Calculated properties

monoclinic CsRbLi₂SnSe₄ (P2) by HSE06 hybrid DFT → volume 31.7 Å3/atom
tetragonal NaBaAgSnSe₄ (I4̄) by r2SCAN meta-GGA → hole eff. mass (directional harmonic avg.) 0.884 m_0